Crystal; Symmetry; System; experiment; Functional; Remark; Result
Au2 Cu1 Pt3; C2/m, no. 12; (100) surface, film thickness 4.3 Å; -; BLYP; doubtful; density of states within about 0.2 eV of the Fermi energy 0.923 states/eV per atom
In1 O4 Sc1 Zn1; R3m, no. 160; (11-20) surface, film thickness 3.4 Å; -; DFT-LDA; -; ionization energy 6.35 eV
3R-niobium disulfide; -; isolated sheet, 3L; -; optB88-vdW; -; E_vac − E_F 6.36 eV
ordered Na0.5Li0.5Cl; R-3m, no. 166; (11-20) surface, film thickness 7.5 Å; -; PBE+D3(BJ); doubtful: it includes the strain energy of another functional's geometry; specific surface energy 0.49 J/m²
ordered Ge0.75Si0.25; Imm2, no. 44; (010) surface, 13.1 Å thick hydrogen-passivated film; -; GGA-PBEsol; -; theoretical E_g (direct) 0.361 eV
B1 magnesium oxide; -; (110) surface, film thickness 8.9 Å; MgO (Fm-3m): electron affinity 1 eV; GGA-PBEsol; -; CBM depth below vacuum 2.61 eV
Fe1 Ge1 Sc1; P31m, no. 157; Cr_Fe, on 1 of 9 sublattice sites; -; GGA-PBE; -; energy of substitution 0.28 eV
cesium silver antimony chloride double perovskite; -; -; -; r²SCAN; -; theoretical band gap E_g 1.64 eV
As1 Ga3 P2; Cc, no. 9; -; -; WC; doubtful: it includes the strain energy of another functional's geometry; formation energy from the elements -0.36 eV/atom
indium; -; (110) surface slab, ~13 Å thick, outermost In replaced by Ag; -; PW91; -; density of states within about 0.2 eV of the Fermi energy 0.366 states/eV per atom
As2 Ga3 P1; P63mc, no. 186; (10-10) surface, film thickness 6.8 Å; -; PBE+D3; -; CBM depth below vacuum 3.74 eV
ordered NbAs0.5P0.5; Pc, no. 7; (010) surface, film thickness 9.6 Å; -; GGA-PBEsol; doubtful: it includes the strain energy of another functional's geometry; specific surface energy 2.18 J/m²